Computed values

- TaN(001)/monoclinic HfO₂(001)/TaN(001), Ta atom (bonded to 5 N at 2.29 to 2.37 Å, 1 Ta at 2.82 Å and 1 Hf at 3.16 Å; in the electrode's outer plane) in a stack: PBEsol ΔSCF on r²SCAN geometries (remark: atoms' shifts narrowly missed their lab check; one small model of the interface; the stack has a lower, rebuilt form) ΔBE (Ta 4f, Fermi-referenced solid minus vacuum-referenced TaF₅ gas) -11.73 eV, Ta 4f core-level shift relative to the mean binding energy inside the electrode -0.23 eV, initial-state contribution to the Ta 4f core-level shift relative to the mean line inside the electrode -0.17 eV, final-state component of the Ta 4f CLS (vs. mean line in the electrode interior) -0.06 eV